Compound & Symmetry & Case & Method & Remark & Result & lab value \\
\hline
MoSeTe & P-6m2 & - & rVV10 & - & cell volume per atom 23.8 Å3/atom & - \\
CrSBr & - & atomically thin sheet & WC & - & valence band maximum below the vacuum level 5.95 eV & - \\
C11b Hf$_{2}$Cu & - & biaxial ε$_{∥}$ = -0.8%, (001) plane & PBEsol & - & electronic DOS in a window of about ±0.2 eV centered on the Fermi energy 0.511 states/eV per atom; average v$_{F}$ 4.120 10⁵ m/s; strain energy E$_{s}$ 1.223 meV atom⁻¹; average in-plane stress (tensile positive) -1.429 GPa & - \\
calcite LuBO$_{3}$ & - & - & PBE & without LO-TO splitting & highest phonon wavenumber at q = 0 (without LO–TO splitting) 1205 1/cm & - \\
cubic SrSnO$_{3}$ & - & - & r²SCAN & without LO-TO splitting & highest phonon wavenumber at q = 0 (without LO–TO splitting) 703 1/cm & - \\
ordered Al$_{0.5}$Ga$_{0.5}$BN$_{2}$ & P-42m & - & PBEsol & - & compression modulus 267 GPa & - \\
InGaO$_{3}$ & Cm & - & PBE & - & reciprocal of the direction-averaged inverse hole effective mass 1.960 m0 & - \\
OsAl2 & I4/mmm & +0.8% biaxial strain in the (001) plane & PET-OMAD-S (machine-learned potential) & - & strain energy E$_{s}$ 1.783 meV atom⁻¹; average in-plane stress (tensile positive) 2.575 GPa & - \\
ordered Cd$_{0.5}$Zn$_{0.5}$O & P-4m2 & - & r2SCAN+D3(BJ)-ATM & without LO-TO splitting & highest phonon wavenumber at q = 0 (without LO–TO splitting) 515 1/cm & - \\
TaPtSe4 & P2/m & - & r2SCAN+rVV10 & doubtful: it includes the strain energy of another functional's geometry & ΔH$_{f}$ -0.55 eV/atom & - \\
Fe5Si3 & P63/mcm & -2% biaxial strain in the (0001) plane & PBE & - & unit-cell parameter a 6.569 angstrom; c 4.734 angstrom; ρ 6.823 g/cm3; nearest-neighbor distance averaged over all atoms 2.289 angstrom; shortest Fe–neighbor distance in the first coordination shell 2.274 angstrom; longest Fe bond length in the first coordination shell 2.832 angstrom & unstrained Fe5Si3 (D8_8, P63/mcm): a = 6.73, c = 4.7 Å; unstrained Fe5Si3 (hexagonal, P63/mcm): density = 6.55 g/cm³ \\
NbRu$_{2}$Ir & Fm-3m & - & PW91 & - & electronic DOS in a window of about ±0.2 eV centered on the Fermi energy 2.066 states/eV per atom; average v$_{F}$ 2.302 10⁵ m/s & - \\
MgZnGa4O8 & F-43m & - & MACE-MPA-0+D3(BJ) (machine-learned potential) & - & cell volume per atom 10.6 Å3/atom & - \\
ordered Mg$_{0.75}$Zn$_{0.25}$O & Pm-3m & +0.5% [110] uniaxial strain & PBE & - & cell volume per atom 9.8 Å3/atom & - \\
Zr$_{2}$N$_{2}$O & I4/mmm & - & SevenNet-l3i5 (machine-learned potential) & - & cell volume per atom 18.3 Å3/atom & - \\
ordered CsCl$_{0.5}$Br$_{0.5}$ & P4/mmm & - & PET-OMAD-S (machine-learned potential) & - & cell volume per atom 35.8 Å3/atom & - \\